First-principles data

PBEsol gives perovskite-phase CaTiO3 with Hf occupying 7 of the Ti sites in 8 formula units (quasi-random site occupation (one cell), zero-stress geometry) (remark: not checked against measurements) a relative energy ΔE referenced to 0.125 perovskite CaTiO3 and 0.875 perovskite CaHfO3 of 34.5 meV per formula unit.